We ran rev-vdW-DF2 on a (112̄0) slab of BaAgZn₂ in R3̄m (thickness t = 9.0 Å) (remark: doubtful: it includes the strain energy of another functional's geometry) and found that its surface energy γ is 0.72 J m⁻². When a (001) slab of eta-AuSn₄ in Ccce (thickness t = 9.8 Å) is calculated with r2SCAN, the surface energy γ is 0.44 J m⁻². We ran r2SCAN+D4 on a (010) slab of ordered Hg₀.₄Zn₀.₆S₀.₈Se₀.₂ in Cm (thickness t = 7.9 Å) (remark: doubtful: it includes the strain energy of another functional's geometry) and found that its surface energy γ is 0.45 J m⁻². We ran MS0 on a (110) slab of CsCl-type LaAg (thickness t = 13.3 Å) (remark: doubtful: it includes the strain energy of another functional's geometry) and found that its surface energy γ is 0.79 J m⁻². When a (100) slab of ordered Cs₀.₅Rb₀.₅BiS₂ in C2 (thickness t = 15.7 Å) is calculated with LDA (remark: doubtful: it includes the strain energy of another functional's geometry), the surface energy γ is 0.23 J m⁻². When the (10-11) surface of V7W6 in R-3m (12.6 Å film) is calculated with SG4 (remark: doubtful: it includes the strain energy of another functional's geometry), the surface energy γ is 3.35 J m⁻². We ran PET-MAD-S 1.6 (machine-learned potential) on a (001) slab of Ag₄Cu in Cmcm (thickness t = 8.0 Å) and found that its surface energy γ is 1.09 J m⁻². When a (100) slab of Y₅PtS₄ in I4/mmm (thickness t = 3.9 Å) is calculated with vdW-DF-cx (remark: doubtful: it includes the strain energy of another functional's geometry), the surface energy γ is 1.47 J m⁻². We ran PBEsol on a (100) slab of MgAgCu₂ in I4/mmm (thickness t = 5.8 Å) and found that its surface energy γ is 1.24 J m⁻². When a (001) slab of Zr₈CN₂ in C2/m (thickness t = 4.9 Å) is calculated with vdW-DF2 (remark: doubtful: it includes the strain energy of another functional's geometry), the surface energy γ is 1.47 J m⁻². When a (100) slab of Sc₅Bi₄Se in I4/mmm (thickness t = 8.3 Å) is calculated with HISS (remark: doubtful: it includes the strain energy of another functional's geometry), the surface energy γ is 0.95 J m⁻². We ran PET-OMat-S (machine-learned potential) on a (001) slab of Ag₂In in I4₁/amd (thickness t = 12.6 Å) and found that its surface energy γ is 0.56 J m⁻². We ran PBEsol on a (110) slab of SrAuAs in I4₁md (thickness t = 12.4 Å) and found that its surface energy γ is 0.65 J m⁻². We ran r2SCAN on a (110) slab of Ag₂CdSiS₂Se₂ in Fmm2 (thickness t = 11.3 Å) and found that its surface energy γ is 0.60 J m⁻². When a (0001) slab of Nb₅Mo₄ in P3̄m1 (thickness t = 8.3 Å) is calculated with r2SCAN, the surface energy γ is 2.70 J m⁻². When a (101) slab of Nb₄VIr₅ in P4/mmm (thickness t = 11.2 Å) is calculated with r2SCAN+SOC (remark: doubtful: it includes the strain energy of another functional's geometry), the surface energy γ is 2.89 J m⁻². When a (101̄0) slab of Zr₃RuZn₂ in P3̄m1 (thickness t = 12.0 Å) is calculated with MACE-MPA-0 (machine-learned potential), the surface energy γ is 1.64 J m⁻². We ran r2SCAN+D3(BJ)-ATM on a (112̄0) slab of BaVRuO₆ in P312 (thickness t = 7.7 Å) (remark: not the ground state; doubtful: it includes the strain energy of another functional's geometry) and found that its surface energy γ is 0.55 J m⁻². When a (112̄0) slab of NaZr₂AsTe₂ in R3̄m (thickness t = 7.9 Å) is calculated with PET-OMat-S (machine-learned potential), the surface energy γ is 0.70 J m⁻². We ran HISS on the (100) surface of Be4B in P4/nmm (8.3 Å film) (remark: doubtful: it includes the strain energy of another functional's geometry) and found that its surface energy γ is 2.25 J m⁻². We ran PBEsol on a (112̄0) slab of CsNiCl3-type RbCoCl₃ (thickness t = 6.9 Å) and found that its surface energy γ is 0.16 J m⁻². When a (100) slab of ordered Ga₀.₅Al₀.₅Sb in Pmn2₁ (thickness t = 8.7 Å) is calculated with PBEsol, the surface energy γ is 0.52 J m⁻². We ran r2SCAN+rVV10 on a (100) slab of TiRh₂Al in I4/mmm (thickness t = 4.1 Å) and found that its surface energy γ is 2.49 J m⁻². We ran SG4 on a (100) slab of ordered In₀.₅Al₀.₅As₀.₅Sb₀.₅ in Pmn2₁ (thickness t = 10.8 Å) (remark: doubtful: it includes the strain energy of another functional's geometry) and found that its surface energy γ is 0.49 J m⁻². We ran PBEsol on the (11-20) surface of BeZn2Se2Te in P3m1 (8.0 Å film) and found that its surface energy γ is 0.43 J m⁻². When a (101̄0) slab of UCuGa in P6₃/mmc (thickness t = 11.9 Å) is calculated with PBEsol, the surface energy γ is 1.71 J m⁻². When a (001) slab of SrSeO₄ in I4₁/a (thickness t = 6.1 Å) is calculated with HSE03 (remark: doubtful: it includes the strain energy of another functional's geometry), the surface energy γ is 0.37 J m⁻². We ran r2SCAN+rVV10 on a (101) slab of NiCu₄Al₅ in P4/mmm (thickness t = 8.7 Å) and found that its surface energy γ is 1.82 J m⁻². When a (110) slab of Pd₂NiAu₃Sn₆ in C2/m (thickness t = 12.1 Å) is calculated with PBEsol, the surface energy γ is 1.01 J m⁻². We ran PET-OMat-S (machine-learned potential) on a (110) slab of Fe₂Ir₃Zn in P4/mmm (thickness t = 5.7 Å) and found that its surface energy γ is 2.37 J m⁻². We ran r2SCAN+D3(BJ)-ATM+SOC on a (110) slab of Ta₃VW₄ in P4/mmm (thickness t = 11.2 Å) (remark: doubtful: it includes the strain energy of another functional's geometry) and found that its surface energy γ is 3.35 J m⁻². When a (010) slab of ordered Sr₀.₂Ca₀.₈O in C2/m (thickness t = 3.4 Å) is calculated with PBEsol, the surface energy γ is 1.16 J m⁻².